Simulation summary

| compound | space group | system | theory | remark | result |
|---|---|---|---|---|---|
| ZnP2 | Pna21 | at 20 GPa | GGA-PBEsol | - | mean electron mass 0.42 electron masses |
| Y4SnAsS2 | No. 10 | lattice parameters set to Y4SnSbS2 values | GGA-PBEsol | - | calculated band gap 0.00 eV |
| zirconium orthosilicate | No. 141 | under biaxial strain of +2% in the (110) plane, other dimensions fixed | r²SCAN | - | calculated smallest direct gap 5.206 eV |
| Ga4BPAs4 | No. 44 | +1% (100) biaxial strain | HSE | - | volume 20.6 Å³ per atom |
| Y2AuPt3 | No. 99 | lattice parameters set to Y2AuAg3 values | GGA-PBEsol | - | mean distance to the nearest neighbour 2.953 Å; mean distance from the Pt site to its 10 nearest neighbours 3.007 Å |
| Sn4Mg2S3Se3 | No. 12 | under 6 GPa pressure | r²SCAN | - | lattice constant a 20.76 Å; lattice constant b 3.932 Å; lattice constant c 6.825 Å; density 5.405 g/cm³; mean distance to the nearest neighbour 2.732 Å; mean distance from the Mg site to its 6 nearest neighbours 2.664 Å |
| Nb2Co4AlGa | No. 123 | ordering with P4/mmm symmetry, 67% of pairs unlike | GGA-PBEsol | - | volume 12.7 Å³ per atom |
| Cr2Fe5Pd3 | P2/m | +1.12% shear strain between [001] and [010] | r²SCAN | doubtful: the cells may be in different spin or electronic states, so their differences needn't come from the stated change | net moment 2.08 μB per atom |
| Sr2LuInTe4 | No. 74 | ordering with C2/m symmetry, 62% of pairs unlike | PET-OMat-S (machine-learned potential) | - | shear modulus (Hill average) 17.65 GPa; Young's modulus (Hill average) 45.00 GPa; highest zone-centre vibration of the computed cell 148.4 cm⁻¹; energy relative to the P2/m order with 46% unlike pairs 1.339 meV/atom; Poisson's ratio (Hill average) 0.275; longitudinal speed of sound in a polycrystal 3.124 km/s |
| CaRuIn | Pnma | - | MACE-MPA-0 (machine-learned potential) | - | volume 22.5 Å³ per atom |
| TiZr8 | No. 191 | - | r²SCAN | - | energy of formation 0.02 eV per atom |
| NbMn2S6 | No. 12 | - | GGA-PBEsol | - | net moment 0.58 μB per atom |